Simulation summary

When LuInN2 (I41/amd, #141) is calculated with hybrid DFT (HSE06), the theoretical band gap is 2.15 eV.

We ran HISS on Rh3NiGa2 (P2/m, #10) (same cell size and shape as Rh3PtGa2) and found that its net magnetic moment is 0.29 μB/atom.